First-principles data

Pt1 Ru1 Ta2 (P4/mmm); r²SCAN; DOS at the Fermi level 0.72 per eV per atom
La2Fe3CoSi4 (P-4m2); r²SCAN; Curie–Weiss temperature -617 K
Mg7 N6 Si1 (Ibam); HSE06; calculated minimum direct band gap 2.97 eV; calculated energy gap including spin-orbit interaction 2.80 eV
Ba1 Ca1 F7 Ni1 (P2$_{1}$/c); r2SCAN+U shifted to the HSE06 gap; E$_{onset}$ (direct absorption, α = 1/μm) 3.39 eV; calculated absorption onset relative to the band gap 0.05 eV; E$_{onset}$ (direct absorption, α = 10/μm) 5.11 eV; α$_{direct}$ at λ = 589 nm 0.00 per μm; theoretical maximum power conversion efficiency of a 0.5 μm thick solar cell from direct absorption 1.3 %